Calculated properties

We ran SevenNet-0+D3(BJ) (machine-learned potential) on In₂ZnS₂Se₂ (Cmm2) and found that its shear modulus (Hill average) is 16.79 GPa, its Young's modulus (Hill average) is 43.97 GPa, its Poisson's ratio (Hill average) is 0.309, its longitudinal speed of sound in a polycrystal is 3.544 km/s, its transverse speed of sound in a polycrystal is 1.862 km/s and its elastic Debye temperature is 211.1 K.
When NbW₂CN₂ (Pm) is calculated with MACE-MPA-0 (machine-learned potential), the shear modulus (Hill average) is 63.18 GPa and the Young's modulus (Hill average) is 176.9 GPa.